r²SCAN ΔSCF gives a Ga atom (neighbours O at 1.84, 1.86 and 1.88 Å; H at 1.58 Å; nearest metal Ga at 3.22 Å; 1.58 Å from the defect) at an O vacancy holding one H (charge -1; as H on metal; the missing O was bonded to 2 In and 1 Ga; nearest metals Ga at 1.6 Å, In at 2.3 Å, Ga at 3.3 Å, In at 3.6 Å and In at 3.7 Å) in low-density a-InGaZnO₄ (ρ = 4.75 g/cm³) (remark: not checked against measurements; a learned potential made the glass; metals trap two of the electrons, and in HSE06 such forms are almost never as stable as charge +1; without the cell's charged background, about 0.2 eV higher per unit of positive charge) a gallium 2p core-level binding energy minus its mean value in the film without defects of -0.09 eV.